Computed values

RuZnLaSrO₆ in Pc; r2SCAN; rms displacement at 298 K (Sr, a): 0.083 Å; rms displacement at 298 K (Sr, b): 0.086 Å; rms displacement at 298 K (Sr, c): 0.085 Å; rms displacement at 298 K (La, a): 0.080 Å; rms displacement at 298 K (La, b): 0.082 Å; rms displacement at 298 K (La, c): 0.082 Å